CaZnOS (space group P63mc) was studied in GGA-PBE, where its magnetization M equals 0.00 μ_B/atom.
La2CuCoO6 (space group #148) was studied in r2SCAN+U, where its magnetization M equals 0.20 μ_B/atom.
LiCoAlH5 (space group #129) was studied in GGA-PBE, where its magnetization M equals 0.00 μ_B/atom.
Within r²SCAN, K2CuPdF6 (space group I4/mmm) is found to have a magnetization M of 0.00 μ_B/atom.
RbLi3Br4 (space group Pmn21) was studied in r2SCAN+rVV10, where its magnetization M equals 0.00 μ_B/atom.
MnS (space group #194) was studied in r²SCAN, where its magnetization M equals 0.00 μ_B/atom.
HgMn(SeCN)4 (space group #82) was studied in r²SCAN, where its magnetization M equals 0.00 μ_B/atom.
Li2C6(CO3) (space group #150) was studied in r2SCAN+rVV10, where its magnetization M equals 0.00 μ_B/atom.
Within r2SCAN+rVV10, ordered Ba0.5Ca0.5Se (space group #166) is found to have a magnetization M of 0.00 μ_B/atom.
KMn4NCl6 (space group #28) was studied in HSE, where its magnetization M equals 0.00 μ_B/atom.
Cs2AuICl6 (space group I4/mmm) was studied in r2SCAN+rVV10, where its magnetization M equals 0.00 μ_B/atom.
Co2V3O5(OH)3 (space group R3) was studied in r²SCAN, where its magnetization M equals 0.00 μ_B/atom.
Within r²SCAN, Tc3Rh (space group #25) is found to have a magnetization M of 0.00 μ_B/atom.
Within r2SCAN0, BOF (space group I41) is found to have a magnetization M of 0.00 μ_B/atom.
Cs2PtAs2 (space group Cmcm) was studied in HSEsol, where its magnetization M equals 0.00 μ_B/atom.
Within r2SCAN+rVV10, KBeAs (space group #194) is found to have a magnetization M of 0.00 μ_B/atom.
Ce2Sn9As9 (space group #166) was studied in GGA-PBE, where its magnetization M equals 0.00 μ_B/atom.
Within r²SCAN, Bi2TeO6 (space group Cmce) is found to have a magnetization M of 0.00 μ_B/atom.
Within r2SCAN+D4, LuOBr (space group P4/nmm) is found to have a magnetization M of 0.00 μ_B/atom.
Within r²SCAN, Ho5Pd2Bi (space group #140) (remark: 4f moments left out) is found to have a magnetization M of 0.00 μ_B/atom.
Within r2SCAN+rVV10, LiCa2VN3 (space group #12) is found to have a magnetization M of 0.00 μ_B/atom.
Cu5Fe3Cr2S10 (space group P1) was studied in r²SCAN, where its magnetization M equals 0.00 μ_B/atom.
Co3O4 (space group #12) was studied in r2SCAN+U+rVV10 (remark: the magnetic order is undecided), where its magnetization M equals 0.00 μ_B/atom.
Within r2SCAN+rVV10, Ba5SnSbI3 (space group Cm) is found to have a magnetization M of 0.00 μ_B/atom.